Simulation summary

formula & space group & system & functional & remark & result \\
\hline
clean Mo(110) surface & - & reaction MoO2Cl2 → MoO2Cl* + Cl* at a full inhibitor layer of 1,3-dimethylimidazol-2-ylidene (bound by IMe → C5H7N2* + ½ H2; 2.6 per nm²), less one molecule per cell,, at a gas pressure of 10 Pa, in a 1.54 nm² simulation cell & transition-state theory on optB88-vdW//r²SCAN+rVV10 & not checked against measurements; a structure isn't fully relaxed; from a constrained structure, not a true saddle; its electronic state is in doubt; with estimated vibrations & Arrhenius activation energy of the reaction from the adsorbed state (400 °C) 0.87 eV; log10 of the rate constant of the reaction from the adsorbed state in s⁻¹ (400 °C) 6.7; log10 of the reverse rate constant in s⁻¹ (400 °C) 10.7; log10 of the forward rate per site in s⁻¹, ignoring the reverse reaction (400 °C) 4.2 \\
amorphous In-Zn oxide (In:Zn = 2:1) & - & O atom (bonded to 3 In and 1 Zn; 2.74 Å from the defect) at an O vacancy holding one H (charge -1; as H on metal; the missing O was bonded to 3 In; nearest metals In at 2.0 Å, In at 2.0 Å, In at 2.2 Å, In at 3.3 Å and In at 3.8 Å) & DFT-r2SCAN & not checked against measurements; a learned potential made the glass; the structure isn't a minimum in HSE06; it may ionize in a larger cell; metals trap two of the electrons, and in HSE06 such forms are almost never as stable as charge +1; includes a lasting rearrangement of the glass; without the cell's charged background, about 0.2 eV higher per unit of positive charge; with the core hole its sign may differ & initial-state O 1s binding-energy shift (relative to its element's mean in the defect-free film) 0.49 eV; initial-state O 1s binding-energy shift (relative to the same atom without the defect) 0.07 eV \\
wurtzite Ga0.75Sc0.25N with Y on 2.08% of the cation sites & - & stress-free, one quasi-random Ga35Sc12YN48 cell, lowest unconstrained path found for polarization reversal in 48 formula units & DFT (LDA) & not checked against measurements & switching barrier 92.2 meV per formula unit \\
aluminium (Al) & Fm-3m & freestanding (111) thin film (t = 1.15 nm), 5 atomic layers thick, top surface covered by an ordered fluorine overlayer at 7.3 atoms nm⁻² & DFT-r2SCAN & - & height of F above the film's highest atom 1.25 Å; shortest distance from adsorbed F to Al 1.88 Å \\
gas-phase reaction BiCl2 → BiCl + Cl & - & - & PBE0-D3(BJ) & - & Bi-Cl distance to the leaving ligand in the reactant 2.427 Å; total Wiberg-Mayer bond order to the leaving ligand 0.91; relaxed force constant of the bond that breaks 201 N/m; Bader charge on the leaving ligand in the reactant -0.53 e; electronic dissociation energy to unrelaxed fragments 315 kJ/mol \\
gas-phase oxidative addition WCp2 + SiH4 → WH(SiH3)Cp2 & - & - & PW6B95-D3(BJ)//ωB97X-D3(BJ) & the same calculation in ωB97M-V missed its lab check on activation energies; part of the path wasn't followed, so the barrier may be higher; strong spin-orbit coupling is left out & transition-state enthalpy at 298 K (relative to the separated reactants, triplet path) 28.9 kJ/mol \\
monoclinic hafnium(IV) oxide & P21/c & Au_Hf center, charge 0, spin 1/2, about C1 symmetry, nucleus: O with 3 Hf at 2.07 to 2.15 Å, 2.7 Å from the atom with the most spin & DFT-HSE06 & this charge is never the stable one & isotropic ¹⁷O hyperfine coupling a -3.04 MHz; axial ¹⁷O hyperfine coupling b (A∥ = a + 2b) -3.77 MHz; quadrupole coupling eQVzz/h of ¹⁷O 1.15 MHz; field-gradient asymmetry η 0.48; net spin on the atom (in its Voronoi cell) 0.019 electrons; net s spin on the atom (in its PAW sphere) 0.001 electrons \\
P substituting for Al at the Σ3 (111)[1-10] symmetric tilt grain boundary in RhAl with the CsCl structure & - & area per solute atom of 0.61 nm² & DFT-r2SCAN & not checked against measurements & segregation energy from a substitutional site in bulk RhAl (negative if bound) (most stable site) -1.44 eV \\